low-density a-InGaZnO₄ (ρ = 4.75 g/cm³), O atom (bonded to 1 In, 1 Ga and 1 Zn at 1.86 to 2.21 Å), undefected host, quenched structure no. 6 / HSE06 on r2SCAN geometries (remark: such values missed their lab check; a learned potential made the glass) / C_Q(¹⁷O): 3.95 MHz
dried amorphous SiO2, with strained, exposed Si and 1.4 free OH per nm², C atom (in C2H5S; bonded to 2 H, C and S) of reacted EtSH (split into C2H5S (on Si) and H (on O)), coverage 0.69 per nm² / HSE06 ΔSCF on r2SCAN+rVV10 geometries (remark: its lab check passed, but had no case like this; one small patch, and a learned potential made the glass; the surface is metastable, as it has a lower form; other products may be lower) / C 1s BE (vs. E_vac of the adsorbate-free surface, one-point calibration to experiment): 290.89 eV